Computed values

Bi3SbO2S4 (space group Cm) by HSE06 -> strong-absorption edge at α = 10 × 10⁴ cm⁻¹ 2.567 eV, spectral reflectance at 589 nm 32.73 %, refractive index at 589 nm 3.674, extinction coefficient k at 589 nm 0.004, refractive index at 193 nm 1.337, extinction coefficient k at 193 nm 2.058
RhPSe (space group P213) by HSE03 -> strong-absorption edge at α = 10 × 10⁴ cm⁻¹ 2.201 eV, spectral reflectance at 589 nm 47.28 %, refractive index at 589 nm 5.392, extinction coefficient k at 589 nm 0.229, refractive index at 193 nm 1.667, extinction coefficient k at 193 nm 2.572
orthorhombic LuO3Y (space group Pnma) by r2SCAN -> strong-absorption edge at α = 10 × 10⁴ cm⁻¹ 5.703 eV, spectral reflectance at 589 nm 12.29 %, refractive index at 589 nm 2.080, extinction coefficient k at 589 nm 0.000, refractive index at 193 nm 2.873, extinction coefficient k at 193 nm 0.821
monoclinic Ag4Cd2GeS8Si (space group Pm) by OFR2 -> strong-absorption edge at α = 10 × 10⁴ cm⁻¹ 2.787 eV, spectral reflectance at 589 nm 23.10 %, refractive index at 589 nm 2.833, extinction coefficient k at 589 nm 0.210, refractive index at 193 nm 2.174, extinction coefficient k at 193 nm 1.627
orthorhombic zirconia (ZrO2) (space group Pnma) by r2SCAN -> strong-absorption edge at α = 10 × 10⁴ cm⁻¹ 5.214 eV, spectral reflectance at 589 nm 12.52 %, extinction coefficient k at 589 nm 0.000, refractive index at 193 nm 2.464, extinction coefficient k at 193 nm 1.395 [experiment: ZrO2 (phase not stated): refractive index = 2.17]
orthorhombic Li2S3Si (space group Imm2) by DD-RSH-CAM -> strong-absorption edge at α = 10 × 10⁴ cm⁻¹ 5.815 eV, spectral reflectance at 589 nm 12.69 %, refractive index at 589 nm 2.107, extinction coefficient k at 589 nm 0.000, refractive index at 193 nm 3.037, extinction coefficient k at 193 nm 0.540
tetragonal zirconium monosulfide (ZrS) (space group I41md) by mTASK -> strong-absorption edge at α = 10 × 10⁴ cm⁻¹ 0.967 eV, spectral reflectance at 589 nm 49.09 %, refractive index at 589 nm 3.288, extinction coefficient k at 589 nm 2.728, refractive index at 193 nm 2.358, extinction coefficient k at 193 nm 1.773
tetragonal Cd2Cs3O8Ti2Tl (space group P-4) by r2SCAN -> strong-absorption edge at α = 10 × 10⁴ cm⁻¹ 4.086 eV, spectral reflectance at 589 nm 11.73 %, refractive index at 589 nm 2.042, extinction coefficient k at 589 nm 0.000, refractive index at 193 nm 2.165, extinction coefficient k at 193 nm 1.071
orthorhombic potassium hydrosulfide (KHS) (space group Pmc21) by GW (G0W0 from HSE06) -> strong-absorption edge at α = 10 × 10⁴ cm⁻¹ 6.995 eV, spectral reflectance at 589 nm 3.941 %, refractive index at 589 nm 1.495, extinction coefficient k at 589 nm 0.000, refractive index at 193 nm 1.730, extinction coefficient k at 193 nm 0.107
monoclinic Al4As2InSb3 (space group Cm) by HSE06 -> strong-absorption edge at α = 10 × 10⁴ cm⁻¹ 2.531 eV, spectral reflectance at 589 nm 32.60 %, refractive index at 589 nm 3.654, extinction coefficient k at 589 nm 0.165, refractive index at 193 nm 1.092, extinction coefficient k at 193 nm 2.542
Zn2SnSe2S2 (space group P2) by HSEsol -> strong-absorption edge at α = 10 × 10⁴ cm⁻¹ 3.018 eV, spectral reflectance at 589 nm 21.38 %, refractive index at 589 nm 2.713, extinction coefficient k at 589 nm 0.132, refractive index at 193 nm 2.410, extinction coefficient k at 193 nm 1.902
HfZrTiPtS8 (space group P2/m) by PBEsol0 -> strong-absorption edge at α = 10 × 10⁴ cm⁻¹ 2.393 eV, spectral reflectance at 589 nm 31.12 %, refractive index at 589 nm 3.523, extinction coefficient k at 589 nm 0.019, refractive index at 193 nm 2.102, extinction coefficient k at 193 nm 1.417
tetragonal cadmium selenide (CdSe) (space group P42/mnm) by PBEsol -> strong-absorption edge at α = 10 × 10⁴ cm⁻¹ 2.410 eV, refractive index at 193 nm 2.089, extinction coefficient k at 193 nm 1.880 [experiment: CdSe (P63mc): refractive index = 2.45]
cubic Ir4LiNa3Sn4Ti4 (space group P-43m) by r2SCAN -> strong-absorption edge at α = 10 × 10⁴ cm⁻¹ 1.705 eV, spectral reflectance at 589 nm 58.46 %, refractive index at 589 nm 6.028, extinction coefficient k at 589 nm 2.941, refractive index at 193 nm 1.828, extinction coefficient k at 193 nm 2.229
ullmannite-type IrSbSe (space group P213) by HSE06 -> strong-absorption edge at α = 10 × 10⁴ cm⁻¹ 2.527 eV, spectral reflectance at 589 nm 38.70 %, refractive index at 589 nm 4.291, refractive index at 193 nm 2.031, extinction coefficient k at 193 nm 2.530
triclinic HfLi4Na4O8Sn (space group P-1) by r2SCAN -> strong-absorption edge at α = 10 × 10⁴ cm⁻¹ 4.607 eV, spectral reflectance at 589 nm 7.994 %, refractive index at 589 nm 1.788, extinction coefficient k at 589 nm 0.000, refractive index at 193 nm 1.989, extinction coefficient k at 193 nm 0.429
triclinic As3Fe2Ge8P5 (space group P1) by PBEsol -> strong-absorption edge at α = 10 × 10⁴ cm⁻¹ 1.394 eV, spectral reflectance at 589 nm 51.66 %, refractive index at 589 nm 5.441, refractive index at 193 nm 1.075, extinction coefficient k at 193 nm 2.828
trigonal AlGeS3 (space group P-31m) by HSE06+D3 -> strong-absorption edge at α = 10 × 10⁴ cm⁻¹ 3.608 eV, spectral reflectance at 589 nm 19.86 %, refractive index at 589 nm 2.608, extinction coefficient k at 589 nm 0.000, refractive index at 193 nm 2.891, extinction coefficient k at 193 nm 1.465
orthorhombic MgMoO6Te (space group P21212) by SOGGA11 -> strong-absorption edge at α = 10 × 10⁴ cm⁻¹ 3.272 eV, spectral reflectance at 589 nm 16.37 %, refractive index at 589 nm 2.359, extinction coefficient k at 589 nm 0.000, refractive index at 193 nm 2.411, extinction coefficient k at 193 nm 0.990
monoclinic Ag2GeMgSe4 (space group C2) by PBE0 -> strong-absorption edge at α = 10 × 10⁴ cm⁻¹ 3.093 eV, spectral reflectance at 589 nm 20.50 %, refractive index at 589 nm 2.655, extinction coefficient k at 589 nm 0.000, refractive index at 193 nm 2.251, extinction coefficient k at 193 nm 1.368
ThTlAuS3 (space group Cmcm) by r2SCAN -> strong-absorption edge at α = 10 × 10⁴ cm⁻¹ 2.620 eV, spectral reflectance at 589 nm 28.72 %, refractive index at 589 nm 3.309, extinction coefficient k at 589 nm 0.022, refractive index at 193 nm 1.853, extinction coefficient k at 193 nm 1.522
triclinic AgK2LiS4Ti (space group P1) by r2SCAN+rVV10 -> strong-absorption edge at α = 10 × 10⁴ cm⁻¹ 2.593 eV, spectral reflectance at 589 nm 19.36 %, refractive index at 589 nm 2.522, extinction coefficient k at 589 nm 0.325, refractive index at 193 nm 1.755, extinction coefficient k at 193 nm 1.247
orthorhombic Se2SnZn (space group Pmn21) by r2SCAN+rVV10 (remark: doubtful: so small a gap may close between the k-points) -> strong-absorption edge at α = 10 × 10⁴ cm⁻¹ 1.455 eV, spectral reflectance at 589 nm 44.93 %, refractive index at 589 nm 4.165, extinction coefficient k at 589 nm 1.891, refractive index at 193 nm 1.694, extinction coefficient k at 193 nm 1.851
monoclinic Bi4SeTe5 (space group P2/m) by HLE16 -> strong-absorption edge at α = 10 × 10⁴ cm⁻¹ 1.535 eV, spectral reflectance at 589 nm 60.07 %, refractive index at 589 nm 6.318, refractive index at 193 nm 0.736, extinction coefficient k at 193 nm 0.710